{"compound": "adsorbed Ta monomer on Mo(110) stretched biaxially by 3%", "method": "r2SCAN+rVV10", "remark": "not checked against measurements", "hopping diffusion barrier E_hop along the lowest-barrier direction [eV]": 0.577}
{"compound": "Si adatom on bare RuAl(110)", "method": "RPBE", "remark": "the same calculation in r2SCAN+rVV10 missed its lab check on barriers", "hopping diffusion barrier E_hop along the lowest-barrier direction [eV]": 1.190}
{"compound": "isolated lead atom adsorbed on the graphene basal plane", "method": "PBEsol", "remark": "the same calculation in r2SCAN+rVV10 missed its lab check on barriers", "hopping diffusion barrier E_hop along the lowest-barrier direction [eV]": 0.002}
{"compound": "adsorbed V monomer on the p(2×2) buckled-dimer phase of clean Si(100)", "method": "rev-vdW-DF2", "remark": "the same calculation in r2SCAN+rVV10 missed its lab check on barriers; the adatom is metastable, as it's lower once it enters or rearranges the surface; it lies within the top layers, so is no ordinary adatom; assumes that the spin changes freely along the path; functionals disagree on its spin", "hopping diffusion barrier E_hop along the lowest-barrier direction [eV]": 1.404}